Simulation summary

Compound & Space group & Functional & Result \\
\hline
V$_2$Pd$_8$Pt & C2/m, monoclinic & r2SCAN & volume 14.7 Å³/atom \\
Sr$_3$CaMn$_2$O$_5$S$_2$ & I$\bar{4}$m2, tetragonal & r2SCAN & mean Bader basin volume (Sr) 16.6 Å³; mean Bader basin volume (Ca) 15.2 Å³; mean Bader basin volume (Mn) 8.6 Å³; mean Bader basin volume (O) 12.7 Å³; mean Bader basin volume (S) 34.7 Å³ \\
FrLiLa$_2$O$_4$ & Cmcm, orthorhombic & HSE06 & calculated least direct gap 4.55 eV; calculated band gap with spin-orbit coupling 4.45 eV; calculated least direct gap with spin-orbit coupling 4.45 eV \\
YZnGa2 & Cmcm & r2SCAN & mean Bader charge (Y) 1.57 e; mean Bader charge (Zn) -0.31 e; mean Bader charge (Ga) -0.63 e \\
NaBa3RuO6 & R-3c & r2SCAN & mean Bader charge (Na) 0.86 e; mean Bader charge (Ba) 1.55 e; mean Bader charge (Ru) 2.02 e; mean Bader charge (O) -1.25 e \\
Y$_4$PtSe$_3$ & Cmmm, orthorhombic & r2SCAN & mean Bader charge (Y) 1.77 e; mean Bader charge (Pt) -2.44 e; mean Bader charge (Se) -1.55 e \\
Sr$_2$Zn$_6$In & P$\bar{3}$m1, trigonal & r2SCAN & bulk modulus 50 GPa \\
YRh2Zn & Fm-3m & r2SCAN & nearest neighbours (Rh–Zn) 2.77 Å; nearest neighbours (Y–Rh) 2.77 Å \\
Tl$_3$BiSc$_2$S$_6$ & C2/m, monoclinic & r2SCAN & volume 24.6 Å³/atom \\
Mg30CoAlO32 & P4/mmm & r2SCAN+U & shear modulus 131 GPa; Young's modulus 313 GPa; Poisson ratio 0.19; density 3.71 g/cm³; hydrostatic bulk modulus 168 GPa; universal anisotropy index 0.14 \\
RbBiSiS$_4$ & P2$_1$/c, monoclinic & r2SCAN+rVV10 & elastic constant (C46) -0.4 GPa \\
KMnTc$_2$O$_8$ & P$\bar{3}$m1, trigonal & r2SCAN & mean spins with what they induce (Mn) 3.99 μB \\
Zr$_5$Al & Cmmm, orthorhombic & r2SCAN & elastic constant (C11) 131 GPa; elastic constant (C12) 81.1 GPa; elastic constant (C13) 80.5 GPa; elastic constant (C22) 132 GPa; elastic constant (C23) 82.2 GPa; elastic constant (C33) 128 GPa \\
TiMoP$_2$ & Imm2, orthorhombic & r2SCAN & colour CIELAB (L*) 78; colour CIELAB (a*) -2; colour CIELAB (b*) 5; colour CIELAB (C*) 6 \\
NaMn3I8 & R-3m & r2SCAN+U+rVV10 & calculated band gap 0.00 eV \\
Pb$_3$Nb$_4$O$_{13}$ & R3m, rhombohedral & r2SCAN & energy above hull 9 meV/atom; cohesive energy 6.03 eV/atom; density 6.66 g/cm³; formation energy with spin-orbit coupling -2.435 eV/atom \\
La$_2$Ir$_5$Ga$_4$ & Fmmm, orthorhombic & r2SCAN & unscreened plasma energy of free electrons 3.41 eV; least unscreened plasma energy over polarisations 2.02 eV; lowest plasmon 12.85 eV; plasmonic quality −ε1/ε2 at 633 nm 0.01; sunlight absorbed by an opaque piece 42 %; daylight through a 10 nm film 30 % \\
Y6Au2C & P21/c & r2SCAN & electrons outside the atoms per formula unit 0.56 \\
MgAu$_2$Al$_2$ & Pmmn, orthorhombic & r2SCAN & elastic constant (C11) 174 GPa; elastic constant (C12) 55.6 GPa; elastic constant (C13) 84.4 GPa; elastic constant (C22) 174 GPa; elastic constant (C23) 80.4 GPa; elastic constant (C33) 146 GPa \\
Zr$_3$Rh$_9$Sn$_3$Si$_2$ & P$\bar{6}$2m, hexagonal & r2SCAN & mean Bader charge (Zr) 1.80 e; mean Bader charge (Rh) -0.94 e; mean Bader charge (Sn) 0.56 e; mean Bader charge (Si) 0.68 e \\
Ba3Ga2Si3 & Cmcm & r2SCAN & electrons per atom (filled shells, Si 3p) 3.4; band centre from the Fermi level (filled shells, Si 3p) -2.26 eV \\
DyGa2 & P6/mmm & r2SCAN & states at the Fermi level 0.35 per eV per atom \\
NaScZrO$_4$ & Pmc2$_1$, orthorhombic & r2SCAN & electron density of states mass 4.0 m_e; effective density of conduction states at 300 K 2e+20 per cm³; distance to the next conduction band 0.00 eV; hole mass 2.2 m_e; hole density of states mass 3.5 m_e; effective density of valence states at 300 K 1.7e+20 per cm³ \\
Hf$_2$BBi & R$\bar{3}$m, rhombohedral & r2SCAN & reflectance (450 nm) 51 %; reflectance (550 nm) 58 %; reflectance (633 nm) 60 %; reflectance (650 nm) 60 % \\
Mn$_2$Co$_2$GeSi & Pmc2$_1$, orthorhombic & r2SCAN & elastic constant (C11) 266 GPa; elastic constant (C12) 153 GPa; elastic constant (C13) 99.4 GPa; elastic constant (C22) 297 GPa; elastic constant (C23) 124 GPa; elastic constant (C33) 204 GPa \\
ScHf3Co4 & Pmmm & r2SCAN & states at the Fermi level 0.40 per eV per atom \\
SrGa$_2$Si$_2$ & I4/mmm, tetragonal & HSE06 & calculated band gap 0.00 eV \\
Sr$_2$Ce$_2$Ge$_2$O & I4/mmm, tetragonal & HSE06 & calculated band gap 0.00 eV \\
Y$_4$GeSe$_3$ & Cmmm, orthorhombic & r2SCAN & absorption of a small sphere in water (400 to 700 nm) 17 μm²/μm³; absorption of a small sphere in water (700 to 1350 nm) 20 μm²/μm³ \\
Ca$_2$Rh$_4$SnGe$_3$ & P$\bar{4}$m2, tetragonal & r2SCAN & elastic constant (C11) 158 GPa; elastic constant (C12) 99.0 GPa; elastic constant (C13) 107 GPa; elastic constant (C33) 164 GPa; elastic constant (C44) 36.3 GPa; elastic constant (C66) 55.1 GPa \\
Pr$_3$InO & Pm$\bar{3}$m, cubic & r2SCAN & states at the Fermi level per eV per atom of its element (Pr 5d) 0.70; states at the Fermi level per eV per atom of its element (In 5s) 0.001; states at the Fermi level per eV per atom of its element (In 5p) 0.040; states at the Fermi level per eV per atom of its element (O 2p) 0.044 \\
Nb$_{12}$AuAl$_3$ & Pmmm, orthorhombic & r2SCAN & mean Bader charge (Nb) 0.20 e; mean Bader charge (Au) -1.81 e; mean Bader charge (Al) -0.21 e \\